Simulation summary

1. orthorhombic Zn2SbTe (#38): LDA+SOC density of states within about 0.2 eV of the Fermi level 0.337 states/eV per atom, mean Fermi velocity 7.842 10⁵ m/s
2. SnCuGe (F-43m): PET-OMAD-S (machine-learned potential) volume 19.3 Å³/atom